DFT results

Within r2SCAN, Ta3NbRu (space group C2/m) is found to have a nearest neighbours (Ta–Ru) of 2.69 Å and a nearest neighbours (Nb–Nb) of 2.75 Å.